Computed values

CrCsF4 [P-62m] by r2SCAN+U and HSE06 => elastic constant C11 50.7 GPa, elastic constant C12 17.0 GPa, elastic constant C13 16.7 GPa, elastic constant C33 162 GPa, elastic constant C44 16.7 GPa
ZnSrB2O5 [C2] by r2SCAN => elastic constant C44 14.4 GPa, elastic constant C55 40.6 GPa, elastic constant C66 40.7 GPa, elastic constant C15 -25.7 GPa, elastic constant C25 11.2 GPa, elastic constant C35 9.2 GPa